DFT results

| crystal | symmetry | system | functional | remark | total spin magnetic moment of the cell [μB] | largest local magnetic moment (spin contribution) [μB] |
|---|---|---|---|---|---|---|
| Ge5SnN8 | Pm, monoclinic | neutral nitrogen vacancy (V_N) (site 5 of 8), supercell size: 28 atoms | DFT (LDA) | doubtful | 0.001 | 0.000 |
| CuCrS2 | R3m, rhombohedral | neutral sulfur self-interstitial (S_i), supercell size: 28 atoms | PBEsol+U | - | 21 | 2.884 |